Computed values

Q: What does PET-OMAD-S (machine-learned potential) give for a neutral Y vacancy (15-fold site) in Y5Sb3 (space group P63/mcm) (32-atom cell, Sb-rich)?
A: The defect formation energy is 0.5 eV.

Task: estimate the r²SCAN result for a neutral S vacancy in Y2SSe2 (space group Cmcm) (30-atom cell, from the pure elements).
Answer: defect formation energy 4.7 eV

Q: What does r²SCAN give for V_S^{0} (next to 1 Al, 1 Mg and 2 Ti) in AlTi3Mg2S8 (space group R-3m) (pure-element reservoirs, 28-atom supercell)?
A: The defect formation energy is 3.8 eV.

Q: What does r²SCAN+SOC give for V_Sb^{0} in BiSc4Sb2 (space group I-42d) (pure-element reservoirs, 28-atom supercell) (remark: doubtful: it includes the strain energy of another functional's geometry)?
A: The defect formation energy is 3.9 eV.

Q: What does MS-B86bl give for Bi_Mo^{0} in BiMoF6 (space group R-3) (pure-element reservoirs, 32-atom supercell) (remark: doubtful: it includes the strain energy of another functional's geometry)?
A: The defect formation energy is 0.2 eV.

Task: estimate the r²SCAN result for Cu_i^{0} in VMnCsCl6 (space group P312) (pure-element reservoirs, 27-atom supercell) (remark: doubtful: the run may have ended in a false, metastable or unconverged electronic or spin state).
Answer: defect formation energy -0.1 eV

Task: estimate the PBEsol result for Va_Te^{0} (next to 1 Cr, 1 Sn and 2 V) in SnCrV3Te8 (space group R3m) (pure-element reservoirs, 26-atom supercell).
Answer: defect formation energy 1.4 eV

Q: What does PBEsol give for Sn_i^{0} in SnPdBa (space group P213) (pure-element reservoirs, 24-atom supercell)?
A: The defect formation energy is 0.9 eV.

Q: What does HSE06 give for V_Zn^{0} (site 2 of 6) in ordered ZnS0.5Se0.5 (space group Pm) (pure-element reservoirs, 24-atom supercell) (remark: doubtful: it includes the strain energy of another functional's geometry)?
A: The defect formation energy is 4.9 eV.

Q: What does r²SCAN give for Ca_In^{0} in In3Ca (space group P63/mmc) (24-atom supercell, Ca-rich conditions)?
A: The defect formation energy is -0.7 eV.

Task: estimate the PBEsol result for Si_Ge^{0} (6-fold site) in HfGe3Si2N8 (space group C2/m) (pure-element reservoirs, 28-atom supercell).
Answer: defect formation energy -2.4 eV

Task: estimate the r²SCAN result for He_i^{0} in Sn2In3RhLa3 (space group P31m) (pure-element reservoirs, 27-atom supercell).
Answer: defect formation energy 1.5 eV

Task: estimate the HSE06 result for V_Ga^{0} in Al5GaSrBa4 (space group P-6m2) (pure-element reservoirs, 44-atom supercell) (remark: doubtful: it includes the strain energy of another functional's geometry).
Answer: defect formation energy 0.6 eV

Q: What does r²SCAN+rVV10 give for Ag_Se^{0} in Ag3AsSe4 (space group P-43m) (pure-element reservoirs, 32-atom supercell)?
A: The defect formation energy is 1.1 eV.

Task: estimate the r²SCAN result for a neutral Ti vacancy in a sheet of Ti2CF2 (45-atom cell, from the pure elements) (remark: doubtful).
Answer: defect formation energy 3.4 eV

Task: estimate the r²SCAN result for Ag_Zn^{0} (next to 4 Ag, 4 Rh and 6 Zn) in Zn3AgRh2 (space group P4/mmm) (pure-element reservoirs, 24-atom supercell).
Answer: defect formation energy 1.2 eV

Task: estimate the MS-B86bl result for a neutral vanadium-on-Fe antisite defect in FeCrVSi (space group F-43m) (pure-element reservoirs, 32-atom supercell) (remark: doubtful: it includes the strain energy of another functional's geometry).
Answer: defect formation energy 0.7 eV

Q: What does SevenNet-0 (machine-learned potential) give for Au_Sn^{0} (4-fold site) in Sn3AgAu4Sr2 (space group P-4m2) (pure-element reservoirs, 30-atom supercell)?
A: The defect formation energy is 0.4 eV.

Task: estimate the r²SCAN result for V_Sn^{0} in SnCs2Sb2 (space group C2/c) (pure-element reservoirs, 30-atom supercell).
Answer: defect formation energy 2.4 eV

Q: What does r²SCAN give for V_Se^{0} in Cu2BaGeS3Se (space group P1) (pure-element reservoirs, 32-atom supercell)?
A: The defect formation energy is 1.7 eV.

Q: What does HSE06 give for Pd_S^{0} in PdPS (space group P213) (pure-element reservoirs, 24-atom supercell) (remark: doubtful: it includes the strain energy of another functional's geometry)?
A: The defect formation energy is 1.1 eV.

Task: estimate the PET-OMat-S (machine-learned potential) result for Ag_Cr^{0} in TiCrAgS4 (space group I212121) (pure-element reservoirs, 28-atom supercell).
Answer: defect formation energy 2.5 eV

Q: What does r²SCAN+D3(BJ) give for Se_i^{0} in ordered TaWS1.5Se2.5 (space group Pm) (pure-element reservoirs, 24-atom supercell) (remark: doubtful: the cells may differ in a second way, such as a distortion that only some of them made, so their differences needn't come from the stated change)?
A: The defect formation energy is 2.1 eV.

Q: What does PBEsol give for V_Ta^{0} in Mo2W5Ta (space group I4/mmm) (pure-element reservoirs, 32-atom supercell)?
A: The defect formation energy is 4.4 eV.

Task: estimate the PET-OMat-S (machine-learned potential) result for V_Au^{0} in Al7Au (space group Fm-3m) (64-atom supercell, Au-rich conditions).
Answer: defect formation energy 1.1 eV

Q: What does HSE06 give for V_Cu^{0} in BiCuAuIn (space group P3m1) (pure-element reservoirs, 36-atom supercell) (remark: doubtful: it includes the strain energy of another functional's geometry)?
A: The defect formation energy is 0.2 eV.

Task: estimate the r²SCAN result for Ga_i^{0} in GaHg2AgSe4 (space group I-42m) (pure-element reservoirs, 32-atom supercell) (remark: doubtful).
Answer: defect formation energy 1.6 eV

Q: What does MACE-MPA-0 (machine-learned potential) give for V_Y^{0} (7-fold site) in NbY3O7 (space group C2221) (pure-element reservoirs, 44-atom supercell)?
A: The defect formation energy is 11.6 eV.

Q: What does SCAN+rVV10 give for a neutral Rh-on-Zr antisite in HfZrMoRh (space group F-43m) (32-atom cell, from the pure elements) (remark: doubtful: it includes the strain energy of another functional's geometry)?
A: The defect formation energy is 1.0 eV.

Q: What does LDA give for a neutral Ti vacancy (next to 6 C) in TiMoCN (space group P-3m1) (32-atom cell, from the pure elements) (remark: doubtful: it includes the strain energy of another functional's geometry)?
A: The defect formation energy is 5.5 eV.

Q: What does vdW-DF2 give for Va_Nb^{0} (next to 12 Nb and 2 V) in VNb7 (space group I4/mmm) (32-atom supercell, V-rich conditions) (remark: doubtful: it includes the strain energy of another functional's geometry)?
A: The defect formation energy is 2.0 eV.

Q: What does N12 give for V_La^{0} (14-fold site) in La5Si3O (space group Fmmm) (pure-element reservoirs, 36-atom supercell) (remark: doubtful: it includes the strain energy of another functional's geometry)?
A: The defect formation energy is 1.9 eV.